Calculated properties

crystal; symmetry; system; functional; remark; result
tantalum; Im-3m; sulfur replacing tantalum at the pure edge (1/2)⟨111⟩ dislocation, Burgers vector 1/2⟨111⟩, line along ⟨112⟩, glide plane (110), one defect per 8.0 Å of line; DFT (PBEsol); the same calculation in r2SCAN missed its lab check; segregation energy to the dislocation, sign chosen so that positive means attraction 1.62 eV
zinc sulfide; F-43m; copper on the zinc sublattice at the Zn-core 30° Shockley partial dislocation, Burgers vector 1/6⟨112⟩, line along ⟨110⟩, glide plane (111), core structure: glide set, unreconstructed, one defect per 15.2 Å of line; r2SCAN meta-GGA; "this method missed its lab check in Si; includes the potential of a charged line, which depends on the cell"; E_b to the dislocation (q = -1, E_b > 0 attractive) 1.07 eV
silicon carbide; F-43m; substitutional S on the C site at a perfect screw dislocation, Burgers vector 1/2⟨110⟩, line along ⟨110⟩, core structure: glide set, reconstructed with a double period, one defect per 12.3 Å of line; r2SCAN meta-GGA; this method missed its lab check in Si; E_b to the dislocation (q = +2, E_b > 0 attractive) 0.85 eV
indium phosphide; F-43m; Cu_i at the 30° P-core Shockley partial, Burgers vector 1/6⟨112⟩, line along ⟨110⟩, glide plane (111), core structure: glide set, with its core atoms paired along the line, one defect per 16.7 Å of line; r2SCAN meta-GGA; "this method missed its lab check in Si; includes the potential of a charged line, which depends on the cell"; "binding energy to the dislocation (positive = attractive) at a Fermi level 0.49 eV above the VBM 0.77 eV; binding energy to the dislocation (positive = attractive) at a Fermi level 0.99 eV above the VBM 1.77 eV"
GaN; P63mc; interstitial Cu at the threading edge (a-type) dislocation, Burgers vector 1/3⟨11-20⟩, line along [0001], glide plane (1-100), core structure: 8 ring, one defect per 10.4 Å of line; r2SCAN meta-GGA; "this method missed its lab check in Si; the clean core has a lower form, which was corrected for; the core shifts or is rebuilt, so it depends on the defects' spacing"; E_b to the dislocation (q = +1, E_b > 0 attractive) 4.37 eV
ZnO; P63mc; interstitial Na at the threading screw (c-type) dislocation, Burgers vector [0001], line along [0001], lowest core structure found, one defect per 10.4 Å of line; HSE06 on r²SCAN geometries; "the same calculation in r2SCAN missed its lab check in Si; the core shifts or is rebuilt, so it depends on the defects' spacing"; "binding energy to the dislocation (positive = attractive) at a Fermi level 0.39 eV above the VBM 2.02 eV; binding energy to the dislocation (positive = attractive) at a Fermi level 2.42 eV above the VBM 2.02 eV"
W; Im-3m; Mg on W's site at the ⟨100⟩ edge dislocation, Burgers vector ⟨100⟩, line along ⟨011⟩, glide plane (011), one defect per 8.9 Å of line; r²SCAN on PBEsol geometries; this method missed its lab check; segregation energy to the dislocation, sign chosen so that positive means attraction 1.16 eV
Nb; Im-3m; Cr on Nb's site at the 1/2⟨111⟩ edge dislocation, Burgers vector 1/2⟨111⟩, line along ⟨112⟩, glide plane (110), one defect per 8.0 Å of line; RPBE on PBEsol geometries; the same calculation in r2SCAN missed its lab check in other metals; segregation energy to the dislocation, sign chosen so that positive means attraction 0.52 eV
boron arsenide; F-43m; O_As at the B core of the 90° Shockley partial dislocation, Burgers vector 1/6⟨112⟩, line along ⟨110⟩, glide plane (111), core structure: glide set, with the double-period reconstruction, one defect per 13.5 Å of line; r2SCAN meta-GGA; "this method missed its lab check in Si; includes the potential of a charged line, which depends on the cell"; "binding energy to the dislocation (positive = attractive) at a Fermi level 0.11 eV above the VBM 2.47 eV; binding energy to the dislocation (positive = attractive) at a Fermi level 0.54 eV above the VBM 2.04 eV"
carbon; Fd-3m; N on an interstitial site at the 90° Lomer dislocation, Burgers vector 1/2⟨110⟩, line along ⟨110⟩, glide plane (001), core structure: 5/7 ring, one defect per 10.1 Å of line; r2SCAN meta-GGA; "this method missed its lab check in Si; the crystal between the cell's cores is strongly sheared"; "defect–dislocation interaction energy at E_F = E_g/2 above the VBM, attraction counted as positive, charge -1 at the core and 0 in bulk 7.37 eV; E_b to the dislocation (q = 0, E_b > 0 attractive) 6.79 eV; E_b to the dislocation (q = -1, E_b > 0 attractive) 8.65 eV"
titanium; P63/mmc; N interstitial at the 1/3⟨11-20⟩{1-100} edge dislocation, Burgers vector 1/3⟨11-20⟩, line along [0001], glide plane (1-100), one defect per 9.2 Å of line; RPBE on PBEsol geometries; the same calculation in r2SCAN missed its lab check in other metals; segregation energy to the dislocation, sign chosen so that positive means attraction 0.09 eV
gallium phosphide; F-43m; Li_i at the 30° P-core Shockley partial, Burgers vector 1/6⟨112⟩, line along ⟨110⟩, glide plane (111), core structure: glide set, with its core atoms paired along the line, one defect per 15.4 Å of line; r2SCAN meta-GGA; "this method missed its lab check in Si; includes the potential of a charged line, which depends on the cell"; "binding energy to the dislocation (positive = attractive) at a Fermi level 0.29 eV above the VBM -0.04 eV; binding energy to the dislocation (positive = attractive) at a Fermi level 1 eV above the VBM 1.13 eV"
cadmium telluride; F-43m; Ag_i at the core of the undissociated screw dislocation, Burgers vector 1/2⟨110⟩, line along ⟨110⟩, core structure: shuffle set, in the middle of a six-membered ring, one defect per 18.5 Å of line; HSE06 on r²SCAN geometries; "the same calculation in r2SCAN missed its lab check in Si; the core shifts or is rebuilt, so it depends on the defects' spacing"; E_b to the dislocation (q = +1, E_b > 0 attractive) 0.67 eV
Zr; P63/mmc; Zr vacancy at the prismatic ⟨a⟩ edge dislocation, Burgers vector 1/3⟨11-20⟩, line along [0001], glide plane (1-100), one defect per 10.2 Å of line; DFT (PBEsol); the same calculation in r2SCAN missed its lab check in other metals; segregation energy to the dislocation, sign chosen so that positive means attraction 1.58 eV
germanium; Fd-3m; N on an interstitial site at the 90° Lomer dislocation, Burgers vector 1/2⟨110⟩, line along ⟨110⟩, glide plane (001), core structure: 5/7 ring, one defect per 16.1 Å of line; r2SCAN meta-GGA; "this method missed its lab check in Si; may be much too strong, as the cell's other dislocations add to the shear; the crystal between the cell's cores is strongly sheared"; E_b to the dislocation (q = -1, E_b > 0 attractive) 1.77 eV
GaAs; F-43m; interstitial F at the Ga core of the 90° Shockley partial, Burgers vector 1/6⟨112⟩, line along ⟨110⟩, glide plane (111), core structure: glide set, with the double-period reconstruction, one defect per 16.0 Å of line; HSE06 on r²SCAN geometries; "the same calculation in r2SCAN missed its lab check in Si; includes the potential of a charged line, which depends on the cell"; "binding energy to the dislocation (positive = attractive) at a Fermi level 0.45 eV above the VBM 2.19 eV; binding energy to the dislocation (positive = attractive) at a Fermi level 1.19 eV above the VBM 0.71 eV"
platinum; Fm-3m; substitutional Ga (Pt site) at the 1/2⟨110⟩ dislocation of 60° character, Burgers vector 1/2⟨110⟩, line along ⟨110⟩, glide plane (111), one defect per 8.3 Å of line; RPBE on PBEsol geometries; the same calculation in r2SCAN missed its lab check in other metals; segregation energy to the dislocation, sign chosen so that positive means attraction 0.17 eV
Si; Fd-3m; Nb on Si's site at the perfect screw dislocation, Burgers vector 1/2⟨110⟩, line along ⟨110⟩, core structure: glide set, reconstructed with a double period, one defect per 15.4 Å of line; dielectric-dependent r²SCAN hybrid on r²SCAN geometries; the same calculation in r2SCAN missed its lab check; E_b to the dislocation (q = 0, E_b > 0 attractive) 1.70 eV
copper; Fm-3m; copper interstitial at the 60-degree dislocation with a 1/2⟨110⟩ Burgers vector, Burgers vector 1/2⟨110⟩, line along ⟨110⟩, glide plane (111), one defect per 7.6 Å of line; DFT (PBEsol); "the same calculation in r2SCAN missed its lab check; may not be converged with the cell's size"; segregation energy to the dislocation, sign chosen so that positive means attraction 1.96 eV
GaSb; F-43m; O on Sb's site at the Ga core of the 90° Shockley partial, Burgers vector 1/6⟨112⟩, line along ⟨110⟩, glide plane (111), core structure: glide set, with the double-period reconstruction, one defect per 17.3 Å of line; r2SCAN meta-GGA; "this method missed its lab check in Si; includes the potential of a charged line, which depends on the cell"; "defect–dislocation interaction energy at E_F = E_g/2 above the VBM, attraction counted as positive, charge +1 at the core and -1 in bulk 1.02 eV; E_b to the dislocation (q = +1, E_b > 0 attractive) 1.10 eV; E_b to the dislocation (q = -1, E_b > 0 attractive) 1.02 eV"
ZnSe; F-43m; Cu on Zn's site at the Se core of the 30° Shockley partial, Burgers vector 1/6⟨112⟩, line along ⟨110⟩, glide plane (111), lowest core structure found, one defect per 16.0 Å of line; HSE06 on r²SCAN geometries; "the same calculation in r2SCAN missed its lab check in Si; the core shifts or is rebuilt, so it depends on the defects' spacing"; E_b to the dislocation (q = 0, E_b > 0 attractive) 0.44 eV
aluminum arsenide; F-43m; Zn_i at the 30° Al-core Shockley partial, Burgers vector 1/6⟨112⟩, line along ⟨110⟩, glide plane (111), core structure: glide set, with its core atoms paired along the line, one defect per 16.1 Å of line; HSE06 on r²SCAN geometries; "the same calculation in r2SCAN missed its lab check in Si; includes the potential of a charged line, which depends on the cell"; "binding energy to the dislocation (positive = attractive) at a Fermi level 0.86 eV above the VBM 1.17 eV; binding energy to the dislocation (positive = attractive) at a Fermi level 1.83 eV above the VBM 1.06 eV"
aluminum antimonide; F-43m; Cu_i at the 30° Al-core Shockley partial, Burgers vector 1/6⟨112⟩, line along ⟨110⟩, glide plane (111), core structure: glide set, with its core atoms paired along the line, one defect per 17.5 Å of line; r2SCAN meta-GGA; "this method missed its lab check in Si; includes the potential of a charged line, which depends on the cell"; E_b to the dislocation (q = +1, E_b > 0 attractive) 0.48 eV
gold; Fm-3m; substitutional Co (Au site) at the 1/2⟨110⟩ dislocation of 60° character, Burgers vector 1/2⟨110⟩, line along ⟨110⟩, glide plane (111), one defect per 8.7 Å of line; DFT (PBEsol); the same calculation in r2SCAN missed its lab check in other metals; segregation energy to the dislocation, sign chosen so that positive means attraction 0.10 eV